Crystal  Space group  Case  Method  Result
Li<sub>3</sub>FeN<sub>2</sub>  No. 11  -  r2SCAN  magnetic moment per atom 0.00 μB per atom
LiFeTcI6  C2  -  r2SCAN  site magnetic moment (max.) 3.53 μB; magnetization 0.00 T; energetic preference for ferromagnetism over the lowest-lying alternative ordering -4 meV per magnetic atom
Cu<sub>3</sub>InSnSe<sub>5</sub>  No. 8  -  r2SCAN+rVV10  formation energy -0.39 eV/atom
Na<sub>3</sub>AlP<sub>2</sub>  No. 122  -  r2SCAN  computed E<sub>g</sub> 2.12 eV
Gd4Ir3  I-43d  -  PBE  site magnetic moment (max.) 6.93 μB; magnetization 0.00 T; modulus of the electron spin polarization P(E<sub>F</sub>) 0.0 %; energetic preference for ferromagnetism over the lowest-lying alternative ordering -4 meV per magnetic atom
KBrF<sub>4</sub>  No. 140  -  r2SCAN  clamped-ion permittivity ε<sub>∞</sub> computed with the r2SCAN functional 2.30
defect chalcopyrite CoGa<sub>2</sub>S<sub>4</sub>  -  -  r2SCAN  volume 20.7 Å³/atom
alpha-Cr<sub>2</sub>O<sub>3</sub>  -  bands: r2scan  r2SCAN  frontier d-band width W 2.33 eV; largest hopping integral in the frontier d bands 0.371 eV; energy spread of the frontier d-orbital levels 0.24 eV